α-tungsten monoboride, (112) face
functional: RPBE
N adsorption energy (RPBE): -0.52 eV